- Y2Sb (space group P4/nmm), (100) slab, t_film = 11.0 Å: LDA (remark: doubtful: it includes the strain energy of another functional's geometry) surface energy 1.24 J/m^2
- RuPtGa2 (space group P4/mmm), neutral antisite Ga on the Ru sublattice (Ga_Ru), cell size N_atoms = 32: TASK (remark: doubtful: the average over energy may be far from the value at the Fermi level itself, and can even change the other way) density of electronic states g(E) within roughly 0.4 eV on either side of the Fermi level 0.309 states/eV per atom